CaLaTeSe [R3m, no. 160] by TPSS (remark: doubtful: it includes the strain energy of another functional's geometry) => formation energy per atom -1.85 eV atom⁻¹
PdPtGeSi [Pmc21, no. 26] by DFT (PBEsol) => softest optical mode frequency at q = 0 (negative if unstable) 69.60 cm-1, electron-phonon coupling constant λ 0.330, mean free path of electrons at 300 K 9.273 nm
YAl3O6 [R-3, no. 148] by DFT (PBEsol) => hole eff. mass (directional harmonic avg.) 1.358 m0, Hill shear modulus 103.7 GPa, Young's modulus (Voigt–Reuss–Hill average) 260.3 GPa, elastic stiffness c11 397.8 GPa, elastic stiffness c12 132.5 GPa, elastic stiffness c13 66.96 GPa
AgScZr2 [Pmm2, no. 25] by OFR2 => mean atomic volume 21.2 Å3/atom